With r2SCAN, we obtain for ordered PtPdGe0.5Si1.5 in Pm a ΔHf of -0.57 eV/atom. With r2SCAN, we obtain for Al3AsPSb in C222_1 (remark: doubtful) an electron effective mass of 0.35 m_e.